Simulation summary

ordered Si0.25Ge0.75 (R3m, #160), +3% (0001) biaxial strain by r²SCAN (remark: without LO-TO splitting) → highest-frequency Γ mode without LO–TO splitting 395 cm^-1
MgGa2SiO6 (I4/m, #87) by r²SCAN → ΔE_f -2.01 eV/atom
In5AlP6 (P3m1, #156) by PBEsol → conduction-band effective mass 0.08 m₀
copper selenophosphate (P-43m, #215), -1% (001) biaxial strain by r²SCAN → theoretical density 5.481 g/cc, ⟨d_NN⟩ 2.342 Å, shortest Cu–neighbor distance in the first coordination shell 2.376 Å, longest Cu bond length in the first coordination shell 2.383 Å, lattice strain perpendicular to the (001) planes 1.294 %
In2Al2N3As (R3m) by PBEsol → electronic density of states near the Fermi level (within about 0.2 eV) 0.157 states/eV per atom
SrOBr (C2/m, #12), using the CaOBr cell parameters by HSE06+D3 → min. optical phonon freq. at Γ (imag. as negative) 62.83 cm^-1
NaLiNb2O4 (P-3m1), 1 + 1 superlattice by PBEsol → isotropic aggregate V_S 4.329 km s⁻¹, Debye temperature (elastic) 660.2 K
PbCdSn2Se4 (C2/m, #12), (010) plane strained biaxially by +3%, remaining dimensions unchanged by HSE06 → min. optical phonon freq. at Γ (imag. as negative) -54.93 cm^-1